Calculated properties

compound & system & functional & remark & result \\
\hline
I_Sc in Al3Sc(111) (Al/Sc-terminated, site depth 4.9 Å) & - & rev-vdW-DF2 & - & height of I above the clean surface's top atoms -4.33 Å; displacement of I from the lattice site 0.79 Å; distance from I to the nearest Al 2.69 Å; distance from I to the nearest Sc 3.18 Å; Bader charge of I -1.30 e; largest displacement of a host atom 0.47 Å \\
Si-terminated C54-TiSi2(111) with one outermost-layer Si atom replaced by I & I relaxes to an off-site position, axes chosen so that a < b < c & rev-vdW-DF2 & the clean surface is partly reconstructed & height of I above the clean surface's top atoms 0.88 Å; displacement of I from the lattice site 1.22 Å; distance from I to the nearest Ti 2.94 Å; distance from I to the nearest Si 3.29 Å; Bader charge of I -0.50 e; largest displacement of a host atom 0.23 Å \\
one iodine atom incorporated on the zirconium sublattice of ZrSi2 at 4.6 Å below the silicon-terminated (021) face & axes c < a < b, I relaxes off the site & rev-vdW-DF2 & a host atom moved far off its site & height of I above the clean surface's top atoms -3.68 Å; displacement of I from the lattice site 1.03 Å; distance from I to the nearest Si 2.64 Å; Bader charge of I -0.34 e; largest displacement of a host atom 1.22 Å \\
I in place of one Si atom 0.3 Å below the Ni/Si-terminated NiSi(111) surface & axes b < a < c, I relaxes off the site & rev-vdW-DF2 & - & height of I above the clean surface's top atoms 1.11 Å; displacement of I from the lattice site 1.42 Å; distance from I to the nearest Ni 2.52 Å; Bader charge of I -0.20 e; largest displacement of a host atom 0.14 Å \\
Si-terminated PtSi(011) slab with one I atom substituted for Si in its uppermost atomic plane & cell edges b₀ < a₀ < c₀, I sits off the site in the optimized structure & rev-vdW-DF2 & metastable, as the impurity lies lower away from the site & height of I above the clean surface's top atoms 1.38 Å; displacement of I from the lattice site 2.24 Å; distance from I to the nearest Pt 2.75 Å; Bader charge of I -0.15 e; largest displacement of a host atom 0.29 Å \\